{"compound": "[Ru(C₆H₅O₂)(H₂O)₄]²⁺ complex in water", "system": "octahedral, doublet, ligand bound by 1 phenolic O and 1 phenolic OH, protonated at coordinated phenolic O; ligand, in any protonation state: catecholate", "method": "B3LYP-D4/C-PCM with 12 explicit outer waters", "mean bond length from Ru to the ligand's phenolic O [Å]": 1.966, "mean bond length from Ru to the ligand's phenolic OH [Å]": 2.071, "d_avg(Ru–OH₂) [angstrom]": 2.072, "number of H-bonds donated by the solute to the outer waters": 9, "no. of H-bonds accepted from outer H₂O": 2}